PET-OMat-S (machine-learned potential) run on CsMnSb (space group P4/nmm) finished: volume = 35.7 Å^3/atom
GGA-PBE run on Gd2MnAlO6 (space group R-3) finished: volume = 11.1 Å^3/atom
AM05 run on Sc2InAlN4 (space group C2/m) (remark: doubtful) finished: electron effective mass m* = 0.62 m0
GGA-PBE run on ZrMoO5 (space group Pm), +0.5% biaxial strain in the (010) plane finished: d_max from Mo to its first coordination shell = 2.246 Å, strain perpendicular to the (010) plane = -0.102 %
SevenNet-l3i5 (machine-learned potential) run on InC (space group Fm-3m), on the lattice of InN finished: bulk modulus K = 205 GPa
GGA-PBEsol run on Sn2Ge5Si5 (space group P3m1) finished: volume = 23.6 Å^3/atom
r²SCAN run on stage-1 RbC8, -0.75% uniaxial strain along [010] (remark: doubtful) finished: near-Fermi-level density of states (DOS, window half-width ≈ 0.4 eV) = 0.175 states/eV per atom
r²SCAN run on TaVO5 (space group Pm), at 1.5 GPa finished: hole conductivity effective mass (directional harmonic mean) = 1.945 m0